revPBE gives MgSiO3(001) surface (No. 12) (16.5 Å film) (remark: doubtful: it includes the strain energy of another functional's geometry) a surface energy σ of 1.53 J m⁻².
DFT (PBE) gives Ni2FeTi2Zr(010) surface (No. 11) (6.2 Å film) (remark: doubtful: it includes the strain energy of another functional's geometry) a surface energy σ of 1.98 J m⁻².
MACE-MPA-0+D3(BJ) (machine-learned potential) predicts that tetragonal double perovskite GaSr2SbO6(100) surface (11.0 Å film) has a surface energy σ of 1.39 J m⁻².
DFT-LDA gives NiLaSi2(001) surface (No. 63) (8.2 Å film) (remark: doubtful: it includes the strain energy of another functional's geometry) a surface energy σ of 1.62 J m⁻².
PET-OMat-S (machine-learned potential) predicts that CoFe2(110) surface (No. 67) (3.5 Å film) has a surface energy σ of 2.53 J m⁻².
SevenNet-l3i5 (machine-learned potential) gives cinnabar-type CdTe(10-10) surface (No. 154) (9.3 Å film) a surface energy σ of 0.23 J m⁻².
PET-MAD-S 1.6 (machine-learned potential) gives MgCdSTe(11-20) surface (No. 156) (4.3 Å film) a surface energy σ of 0.28 J m⁻².
DFT (PBE) gives the (11-20) surface of GaAl2P3 (P3m1) (7.7 Å film) (remark: doubtful: it includes the strain energy of another functional's geometry) a surface energy σ of 0.84 J m⁻².